DFT results

- MgZr2Pt9 (P4/mmm, no. 123), under biaxial strain of +2% in the (110) plane, other dimensions fixed: HSEsol DOS within ~0.4 eV of EF 0.443 states/eV per atom, ΔE vs. the undeformed cell 20.66 meV/atom, average in-plane stress (tensile positive) 10.17 GPa
- Ti2Co3NiAl10 (Amm2), +1.6% uniaxial strain along [010]: r²SCAN DOS within ~0.4 eV of EF 0.433 states/eV per atom, ΔE vs. the undeformed cell 2.775 meV/atom, σ_uniaxial (tensile > 0) 3.844 GPa
- tetragonal Be12Ti: WC DOS within ~0.4 eV of EF 0.214 states/eV per atom
- Gd3Al (P4mm): PBEsol (remark: not the ground state) DOS within ~0.4 eV of EF 1.482 states/eV per atom, maximum site-projected spin moment 7.229 μB
- Hf7TiC2N2 (Pmm2, no. 25): r²SCAN DOS within ~0.4 eV of EF 0.446 states/eV per atom
- Sc3Sb2Te (P63/mmc, no. 194), ε_[1-100] = +1%, uniaxial: r²SCAN DOS within ~0.4 eV of EF 0.419 states/eV per atom, ΔE vs. the undeformed cell 0.654 meV/atom, σ_uniaxial (tensile > 0) 0.874 GPa
- Zr3TaNb8 (R3m, no. 160): r²SCAN DOS within ~0.4 eV of EF 1.462 states/eV per atom
- MgCd3S3Se (Pmmm): PBEsol DOS within ~0.4 eV of EF 0.158 states/eV per atom
- V4GaB (P4/mcc, no. 124): r²SCAN DOS within ~0.4 eV of EF 0.624 states/eV per atom
- Hf7Ni6 (R-3m, no. 166), lattice fixed to that of Ti7Ni6: optPBE-vdW DOS within ~0.4 eV of EF 0.851 states/eV per atom
- VNiSi (Pnma, no. 62): SOGGA DOS within ~0.4 eV of EF 0.796 states/eV per atom
- HfCuSn (Pnma, no. 62): rSCAN DOS within ~0.4 eV of EF 0.377 states/eV per atom
- TiNi3 (R-3m, no. 166): PBEsol DOS within ~0.4 eV of EF 0.349 states/eV per atom, relative energy vs. the I4/mmm polymorph -60.08 meV/atom
- C10H6Cl2AgI4N2 (P-1, no. 2): vdW-DF2 DOS within ~0.4 eV of EF 0.119 states/eV per atom
- Mg3HfTi2Ag6 (Cmmm, no. 65): LDA DOS within ~0.4 eV of EF 0.845 states/eV per atom, spin polarization near the Fermi level 0.27 %, maximum site-projected spin moment 0.068 μB
- C18H12CuS12 (P-1, no. 2), under biaxial strain of +1.5% in the (010) plane, other dimensions fixed: PBEsol+D3(BJ) DOS within ~0.4 eV of EF 0.145 states/eV per atom
- ScMn2Ga5 (I4/mmm, no. 139), spin polarization neglected: rev-vdW-DF2 DOS within ~0.4 eV of EF 1.117 states/eV per atom
- Ti3TaC3 (Cmcm, no. 63), +0.8% biaxial strain parallel to (010): HSEsol+SOC DOS within ~0.4 eV of EF 0.295 states/eV per atom
- WCo2Ni (I4/mmm, no. 139), under an applied pressure of 5 GPa: PBEsol DOS within ~0.4 eV of EF 1.085 states/eV per atom, maximum site-projected spin moment 0.303 μB
- LaRuIrAsP (C2221, no. 20): LDA DOS within ~0.4 eV of EF 0.526 states/eV per atom
- Zr7C3N4 (R-3m, no. 166), ε_[11-20] = -1.5%, uniaxial: WC DOS within ~0.4 eV of EF 0.271 states/eV per atom
- Ba3FeSn2O9 (P-3m1), -1.6% uniaxial strain along [11-20]: PBEsol DOS within ~0.4 eV of EF 0.160 states/eV per atom, spin polarization near the Fermi level 6.96 %, maximum site-projected spin moment 3.152 μB, ΔE vs. the undeformed cell 2.296 meV/atom, σ_uniaxial (tensile > 0) -3.260 GPa
- Pt2CoRu5Al8 (I4/mmm, no. 139), under biaxial strain of +2% in the (100) plane, other dimensions fixed: vdW-DF2 DOS within ~0.4 eV of EF 0.504 states/eV per atom
- Hf3TiSe5Te3 (P3m1, no. 156), ε_[1-100] = +1.6%, uniaxial: LDA DOS within ~0.4 eV of EF 0.307 states/eV per atom